formula; system; method; remark; result
ZnMe2 adsorbed on bare wurtzite ZnO(10-10); molecularly adsorbed at 0.75 per nm²; r²SCAN+rVV10; "not checked against measurements; at best metastable, as a reacted form is lower in r2SCAN+rVV10"; adsorption energy E_ads (negative = exothermic) -1.41 eV
the reaction (Cp)* → cyclo[CCHCHCHCH]* + H* on Ir(111); -; harmonic transition-state theory on rev-vdW-DF2; this method missed its lab check on barriers; "200 °C forward rate constant, log10(k/s⁻¹) 2.8; 300 °C forward rate constant, log10(k/s⁻¹) 4.7; 400 °C forward rate constant, log10(k/s⁻¹) 6.0; log10 of the site-normalized backward rate constant in s⁻¹ at unit coverages, 300 °C 8.6"